Simulation summary

In4Ag2La3 (C2/m), (20-1) face, outermost layer Ag, subsurface LaIn / r²SCAN / work function Φ 3.52 eV
Ta6Ba3Si4O26 (P-62m), (10-10) face, outermost layer 2 O, subsurface Ba, from the bulk band edges / HSE / EA 3.82 eV